PET-OMAD-S (machine-learned potential) gives ordered Sn3CdTe0.5Se3.5 (No. 139) a stiffness matrix element C44 of 10.55 GPa, a polycrystalline Poisson's ratio ν (Hill average) of 0.322, a polycrystalline longitudinal sound velocity of 3.597 km s⁻¹, a vt (polycrystal) of 1.844 km s⁻¹ and a Debye temperature from elastic constants of 208.0 K.
MACE-MPA-0 (machine-learned potential) gives CaHfO3 (No. 148) a stiffness matrix element C44 of 51.86 GPa, a polycrystalline Poisson's ratio ν (Hill average) of 0.302, a polycrystalline longitudinal sound velocity of 5.590 km s⁻¹, a vt (polycrystal) of 2.974 km s⁻¹ and a Debye temperature from elastic constants of 412.7 K.
PET-OMat-S (machine-learned potential) gives alpha-NbO2 (I41/a) a stiffness matrix element C44 of 79.99 GPa, a polycrystalline Poisson's ratio ν (Hill average) of 0.316, a polycrystalline longitudinal sound velocity of 7.777 km s⁻¹, a vt (polycrystal) of 4.037 km s⁻¹ and a Debye temperature from elastic constants of 583.3 K. Experimentally, it has a C44 of 94 GPa (low-temperature phase (distorted rutile), at low temperature), a Poisson's ratio of 0.318 (tetragonal, 298 K, Hill average from single-crystal constants, ultrasonic pulse), a longitudinal speed of sound of 7.832 km/s (tetragonal, 296 K, Hill average from single-crystal constants, ultrasonic pulse), a transverse speed of sound of 4.041 km/s (tetragonal, 296 K, Hill average from single-crystal constants, ultrasonic pulse) and a Debye temperature of 596 K (low-temperature phase (distorted rutile), from elastic constants).
PET-OMat-S (machine-learned potential) predicts that TaNbCN (No. 166) has a stiffness matrix element C44 of 134.2 GPa, a polycrystalline Poisson's ratio ν (Hill average) of 0.297, a polycrystalline longitudinal sound velocity of 6.551 km s⁻¹, a vt (polycrystal) of 3.518 km s⁻¹ and a Debye temperature from elastic constants of 522.2 K.